Calculated properties

Within optB86b-vdW, an antiparallel bilayer of boron phosphide in Ab Cb stacking (atomic planes listed from the bottom, A/B/C for anions and a/b/c for cations) (remark: not checked against measurements) is found to have a valence band maximum with respect to the top-surface vacuum level of -5.315 eV and a conduction band minimum relative to the top vacuum level of -4.884 eV. Within rev-vdW-DF2, a bilayer of GaSe-type GaInSe2 (Se-In-Ga-Se from the bottom) on SnSe2 in AbC BaaB stacking (sites lettered from the bottom, anions in capitals, strained to a common lattice) (remark: not checked against measurements) is found to have a valence band maximum with respect to the top-surface vacuum level of -5.837 eV and a conduction band minimum relative to the top vacuum level of -5.305 eV.